Calculated properties

compound & case & theory & remark & Zr 3d5/2 XPS binding energy referred to the vacuum level of the surface before adsorption and calibrated to a single measured peak [eV] \\
\hline
pristine monoclinic ZrO₂(-111) & surface Zr atom (bonded to 6 O, and to Cl of the adsorbate; 1.4 Å below the adsorbate-free surface's top heavy atom) beside intact adsorbed SiMe3Cl, adsorbate coverage of 0.75 per nm² & r2SCAN ΔSCF on r2SCAN+rVV10 geometries & its lab check passed, but had no case like this; its calibration, in a metal, may not carry over; at best metastable, as a reacted form is lower; less sure for a transition metal in a compound & 186.84 \\